First-principles data

formula  space group  case  method  remark  enthalpy of formation [eV/atom]
VIr3  P63/mmc  -  MACE-MPA-0 (machine-learned potential)  -  -0.49
Zr2VMnGe2  P-4m2  -  PET-OMat-S (machine-learned potential)  -  -0.62
triclinic Al4Rb3KAs4O2  P1  -  r2SCAN meta-GGA  -  -1.33
monoclinic InZnRbAs2  C2/m  -  optB88-vdW  doubtful: it includes the strain energy of another functional's geometry  -0.34
orthorhombic Pt2KRbO4  Amm2  -  TM  doubtful: it includes the strain energy of another functional's geometry  -0.91
CoTa2Se6  C2/m  -  r2SCAN+rVV10  -  -0.68
tetragonal Rh2LaSi2  I4/mmm  -  r2SCAN meta-GGA  -  -1.14
rhombohedral CdCN2  R-3m  -  DFT-LDA  -  -0.08
U2Ir2Tl  P4/mbm  -  DFT (PBEsol)  -  -0.23
Pb6S2TeSe3  C2  -  DFT (PBEsol)  -  -0.49
Ni12Sn3Bi  P4/mmm  -  r2SCAN+rVV10  -  -0.07
rhombohedral SnPbTe2  R3m  -  PET-OMat-S (machine-learned potential)  -  -0.32
monoclinic BiSn2SbTe5  Cm  -  PET-OMat-S (machine-learned potential)  -  -0.20
monoclinic Sc4SbBi3  P2/c  -  TM  doubtful: it includes the strain energy of another functional's geometry  -0.77
monoclinic Te2SeSO8  Cm  -  MS2  doubtful: it includes the strain energy of another functional's geometry  -1.07
Eu2CN2Cl2  C2/m  -  HSE06 hybrid DFT  doubtful: it includes the strain energy of another functional's geometry  -1.63
orthorhombic ScSe5  Cmcm  atomically thin sheet, 1 layer  rVV10  -  -0.50
monoclinic Zn6CdO7  C2  -  DFT-LDA  doubtful: it includes the strain energy of another functional's geometry  -1.63
tetragonal Al8In  I4/mmm  -  HSE06 hybrid DFT  doubtful: it includes the strain energy of another functional's geometry  0.08
rhombohedral CuNiBa2  R3m  -  DFT (PBEsol)  -  -0.01
monoclinic InCu6Y6Ge2  C2/m  -  PET-OMAD-S (machine-learned potential)  -  -0.45
Mn8FeNi3As4  P-43m  -  r2SCAN meta-GGA  doubtful: it includes the strain energy of another functional's geometry  -0.01
orthorhombic Ga4InTe7  Pmn2_1  -  r2SCAN+rVV10  -  -0.31
orthorhombic Al6CuRh5  Immm  -  SevenNet-l3i5 (machine-learned potential)  -  -0.98
monoclinic Cd4TeS2Se  Cm  -  PBEsol+D3(BJ)  -  -0.49
monoclinic Hg4MgSTeSe3  Pm  -  r2SCAN meta-GGA  -  -0.42
triclinic GaInZn2Ag2S6  P1  -  r2SCAN meta-GGA  -  -0.71
orthorhombic CuZr3P  Cmcm  -  TM  doubtful: it includes the strain energy of another functional's geometry  -0.61
monoclinic Hf3Se4Te2  C2/m  atomically thin sheet, 1 layer  optB88-vdW  doubtful: it includes the strain energy of another functional's geometry  -1.17
orthorhombic MgGeSbAs  I2_12_12_1  -  HSE06 hybrid DFT  -  -0.22
LaPd2Sn2  C2/m  -  vdW-DF-C09  -  -0.76
rhombohedral NiCu3IrTa  R3m  -  DFT (PBEsol)  -  -0.18